Calculated properties

[PBE0-D3(BJ)//ωB97X-D3(BJ)] Cl⁻ formation from gaseous TaH₂Cl₂ by electron-induced ion-pair dissociation, leaving TaH₂Cl⁺ (remark: not checked against measurements): 0 K thermochemical threshold energy = 9.23 eV
[ωB97M-V//PBE0-D3(BJ)] gas-phase reaction Al(iPr)3 + NH3 → Al(iPr)2(NH2) + C3H8 (remark: not checked against measurements): ΔH_rxn at 298 K = -118.7 kJ/mol, ΔGr at 298 K and 1 bar = -120 kJ/mol, ΔGr at 500 K and 1 bar = -123 kJ/mol, ΔGr at 700 K and 1 bar = -126 kJ/mol
[ωB97M-V//r2SCAN+rVV10] (010)-oriented YF₃ surface, reaction Y* + PMe3(g) → Y(PMe3)* at a top Y atom (originally bonded to 8 F), surface area of 1.66 nm² per cell (remark: not checked against measurements): ΔE_uptake of the ligand = -1.04 eV
[r2SCAN+rVV10 on rev-vdW-DF2 geometries] pristine anatase TiO₂(101), ordered monolayer of the carboxylic acid C13H26O2 (R-COOH → RCOO* + H*, R = dodecyl, H* on a surface anion), 2.58 molecules per square nanometre, with 1 in the computational cell (remark: not checked against measurements): energy change per molecule on reaction of the gas with the uncoated surface (negative if energy is released) = -2.35 eV